DFT results

Hf₀.₅Zr₀.₅O₂ in the orthorhombic Pbcn structure with 3.12% Ge substitution on the cation sublattice, stress-free, Zr₁₆Hf₁₅GeO₆₄ SQS supercell, one configuration | r2SCAN+rVV10 | effective coordination number of germanium 5.9 | mean Ge bond length 1.927 Å | effective coordination number of hafnium 5.8 | mean Hf bond length 2.080 Å | effective coordination number of zirconium 5.8 | mean Zr bond length 2.095 Å
ZrO₂:Ge (Pca2₁, Ge on 6.25% of cation sites), in-plane lattice fixed to the polar phase's (001) plane at +2% biaxial strain, most stable orientation of this phase, one Zr₃₀Ge₂O₆₄ special quasirandom structure | r2SCAN+rVV10 | effective coordination number of germanium 5.5 | mean Ge bond length 1.916 Å | effective coordination number of zirconium 6.3 | mean Zr bond length 2.136 Å | effective coordination number of oxygen 3.1 | mean O bond length 2.117 Å
antipolar orthorhombic (Pbca) ZrO2 with Ge on 12.5% of the cation sites, with the dopants filling adjacent cation planes in turn, normal to the polar phase's a axis, stress-free, Zr28Ge4O64 cell | r2SCAN+rVV10 | effective coordination number of germanium 4.9 | mean Ge bond length 1.875 Å | effective coordination number of zirconium 6.7 | mean Zr bond length 2.144 Å | effective coordination number of oxygen 3.1 | mean O bond length 2.097 Å
Ge-doped antipolar o-Hf₀.₅Zr₀.₅O₂ (Pbca) with Ge on 3.12% of cation sites and 1.56% of O sites vacant without charge compensation, stress-free, Zr₁₆Hf₁₅GeO₆₃ SQS supercell, one configuration | r2SCAN+rVV10 | effective coordination number of germanium 3.4 | mean Ge bond length 2.022 Å | effective coordination number of hafnium 6.7 | mean Hf bond length 2.128 Å | effective coordination number of zirconium 6.8 | mean Zr bond length 2.148 Å
monoclinic (P21/c) Hf0.5Zr0.5O2 with Al on 12.5% of the cation sites, Ge on 6.25% of the cation sites and compensating vacancies on 3.12% of the O sites, stress-free, one quasi-random Hf13Zr13Al4Ge2O62 cell | r2SCAN+rVV10 | effective coordination number of germanium 5.1 | mean Ge bond length 1.872 Å | effective coordination number of oxygen 3.0 | mean O bond length 2.057 Å
m-phase Hf₀.₅Zr₀.₅O₂ (P21/c) with a germanium content of 6.25% of all cations, in-plane lattice fixed to the polar phase's (001) plane at +2% biaxial strain, most stable orientation of this phase, one Hf₁₅Zr₁₅Ge₂O₆₄ special quasirandom structure | r2SCAN+rVV10 | effective coordination number of germanium 5.5 | mean Ge bond length 1.918 Å | effective coordination number of hafnium 6.5 | mean Hf bond length 2.121 Å | effective coordination number of zirconium 6.5 | mean Zr bond length 2.130 Å
Gd,Ge-codoped polar orthorhombic (Pca2_1) Hf₀.₅Zr₀.₅O₂ with Gd on 6.25% and Ge on 3.12% of the cation sites and compensating vacancies on 1.56% of the O sites, stress-free, Zr₁₅Hf₁₄Gd₂GeO₆₃ SQS supercell, one configuration | r2SCAN+rVV10 | effective coordination number of germanium 4.0 | mean Ge bond length 1.809 Å | effective coordination number of oxygen 3.2 | mean O bond length 2.121 Å
rutile-phase TiO₂ with 1 substitutional Ge on the Ti sublattice per 8-formula-unit supercell, (110) thin film commensurately strained to MoO₂, film space group Cm | r2SCAN+rVV10 (remark: not checked against measurements; for one orientation of the dopants) | Ge effective coordination number 5.1 | largest deviation of Ge from its ideal lattice site 0.23 Å | largest deviation of O from its ideal lattice site 0.06 Å
antipolar orthorhombic Hf₀.₅Zr₀.₅O₂ (space group Pbca) in which aluminum and germanium substitute for 6.25% and 3.12% of the cations, respectively, and 1.56% of the oxygen sites are left empty to compensate, stress-free, Zr₁₅Hf₁₄Al₂GeO₆₃ SQS supercell, one configuration | r2SCAN+rVV10 | effective coordination number of germanium 4.9 | mean Ge bond length 1.882 Å | effective coordination number of oxygen 3.3 | mean O bond length 2.108 Å
ZrO₂ in the polar orthorhombic Pca2_1 structure doped with Ge at 3.12% of cation sites and containing uncompensated O vacancies at 3.12% of O sites, stress-free, Zr₃₁GeO₆₂ SQS supercell, one configuration | r2SCAN+rVV10 | effective coordination number of germanium 1.8 | mean Ge bond length 2.017 Å | effective coordination number of zirconium 6.5 | mean Zr bond length 2.139 Å | effective coordination number of oxygen 3.3 | mean O bond length 2.137 Å
monoclinic (P21/c) Hf0.5Zr0.5O2 with Ge on 9.38% of the cation sites, stress-free, one quasi-random Zr15Hf14Ge3O64 cell | r2SCAN+rVV10 | effective coordination number of germanium 5.2 | mean Ge bond length 1.896 Å | effective coordination number of hafnium 6.6 | mean Hf bond length 2.120 Å | effective coordination number of zirconium 6.3 | mean Zr bond length 2.121 Å